Computed values

crystal  method  shortest interfacial Mo–Si bond, adsorbate Mo to surface Si [Å]  shortest Mo(adsorbate)–Mo(surface) bond length [Å]  shortest interfacial N–Si bond, adsorbate N to surface Si [Å]  largest Mo-N bond length inside the adsorbate [Å]  largest C-N bond length inside the adsorbate [Å]
Mo(N(CH3)2)3 adsorbed on Si-terminated hexagonal MoSi2(10-11)  rev-vdW-DF2  2.42  2.93  1.82  2.40  1.48